Simulation summary

Crystal; Symmetry; System; Theory; Hole mass (harmonic mean over directions) [m_e]
HfSSe; C2/m; 2D slab, number of layers: 1; DFT-LDA; 0.178